First-principles data

With PBEsol ΔSCF on r²SCAN+rVV10 geometries, we obtain for a surface Si atom (bonded to N and 2 Si, and to F of the adsorbate; 1.7 Å below the adsorbate-free surface's top heavy atom) beside reacted SF6 (split into F4S (with no bond to the surface) and 2 × F (on Si)) on Si(100)-(2×1):H,NH₂ with one of each on every dimer and all NH₂ along the same edge of the row (coverage 0.85 per nm²) (remark: its lab check passed, but had no case like this; other products may be lower) a core-level Si 2p3/2 binding energy (from the vacuum level of the adsorbate-free surface, calibrated to one measured line) of 104.95 eV and a core-level Si 2p3/2 binding-energy shift (relative to the substrate's own line) of 1.56 eV.